WC run on triclinic In2MgSeSTe2 in P1 (remark: doubtful: it includes the strain energy of another functional's geometry) finished: MgIn2Se2Te2–MgIn2S2Te2 mixing energy (C2 endmembers as reference) = 0.216 meV per atom